H/Si(110) surface, H-covered everywhere but the reaction site, reaction SiCl4(g) → SiCl3* + Cl* (dissociative adsorption) at two bonded surface atoms (bare Si and bare Si), 1.25 nm² cell | transition-state theory on HSE06-D3(BJ)//r²SCAN+rVV10 with a CCSD(T) cluster correction (remark: r2SCAN+rVV10 missed its lab check on barriers) | log10 of the rate of crossing the barrier in s⁻¹ (from the gas at 1 Torr, per free site, 400 °C): 0.3 | log10 of the rate of crossing the barrier in s⁻¹ (from the gas at 1 Torr, per free site, 600 °C): 0.6 | log10 of the rate of crossing the barrier in s⁻¹ (from the gas at 1 Torr, per free site, 800 °C): 0.8 | log10 of the rate of crossing the barrier in s⁻¹ (from the gas at 1 Torr, per free site, 1000 °C): 1.0 | log10 of the rate constant of crossing the barrier in s⁻¹ (from the adsorbed state, 400 °C): 8.2 | log10 of the rate constant of crossing the barrier in s⁻¹ (from the adsorbed state, 600 °C): 9.0
β-Si3N4(0001), surface coverage 6.0 NH2 nm⁻² and 6.0 NH nm⁻², reaction N-Hf(C5H5)(NMe2)2* + N2H4 → N-Hf(C5H5)(NMe2)(NHNH2)* + HNMe2 (co-reactant's ligand exchange; following N-H* + HfCp(NMe2)3 → N-Hf(C5H5)(NMe2)2* + HNMe2; the grafted Hf is bonded to one NH of the surface), 1.50 nm² cell | transition-state theory on HSE06-D3(BJ)//r²SCAN+rVV10 (remark: r2SCAN+rVV10 missed its lab check on barriers) | log10 of the rate of crossing the barrier in s⁻¹ (from the gas at 1 Torr, per free site, 100 °C): -3.9 | log10 of the rate of crossing the barrier in s⁻¹ (from the gas at 1 Torr, per free site, 200 °C): -2.7 | log10 of the rate of crossing the barrier in s⁻¹ (from the gas at 1 Torr, per free site, 300 °C): -1.9 | log10 of the rate of crossing the barrier in s⁻¹ (from the gas at 1 Torr, per free site, 400 °C): -1.3 | log10 of the rate constant of crossing the barrier in s⁻¹ (from the adsorbed state, 100 °C): 0.8 | log10 of the rate constant of crossing the barrier in s⁻¹ (from the adsorbed state, 200 °C): 3.2
bare NiAl(110), etch step NF3(g) → F (on 1 Al) + 2 F (each on 2 Al) + N (on 2 Al and 2 Ni) (NF3 breaking its N-F bond), 0.92 nm² cell | transition-state theory on r²SCAN+rVV10 (remark: not checked against measurements) | log10 of the rate of crossing the barrier in s⁻¹ (from the gas at 1 Torr, per free site, 25 °C): 0.7 | log10 of the rate of crossing the barrier in s⁻¹ (from the gas at 1 Torr, per free site, 250 °C): 1.3 | log10 of the rate of crossing the barrier in s⁻¹ (from the gas at 1 Torr, per free site, 600 °C): 1.9 | log10 of the rate constant of crossing the barrier in s⁻¹ (from the adsorbed state, 25 °C): 8.8 | log10 of the rate constant of crossing the barrier in s⁻¹ (from the adsorbed state, 250 °C): 10.0
a-SiO2, surface OH number density = 4.1 per nm², etch step (*O)3Si(OH) + HF(g) → (*O)2SiF(OH) + *OH (HF breaking the Si-O back bond), at a site where one Si atom starts bonded to O at 1.60, O at 1.63, O at 1.64, O at 1.64 Å, 1.45 nm² cell | transition-state theory on rev-vdW-DF2//r²SCAN+rVV10 (remark: r2SCAN+rVV10 missed its lab check on barriers; a higher saddle may lie on the way; one patch of a glass that a learned potential made; one site of one small amorphous model; the surface is metastable, as it has a lower form) | log10 of the rate of crossing the barrier in s⁻¹ (from the gas at 1 Torr, per free site, 25 °C): -9.3 | log10 of the rate of crossing the barrier in s⁻¹ (from the gas at 1 Torr, per free site, 250 °C): -4.3 | log10 of the rate of crossing the barrier in s⁻¹ (from the gas at 1 Torr, per free site, 600 °C): -1.6 | log10 of the rate constant of crossing the barrier in s⁻¹ (from the adsorbed state, 25 °C): -7.9 | log10 of the rate constant of crossing the barrier in s⁻¹ (from the adsorbed state, 250 °C): 0.7 | log10 of the rate constant of crossing the barrier in s⁻¹ (from the adsorbed state, 600 °C): 5.3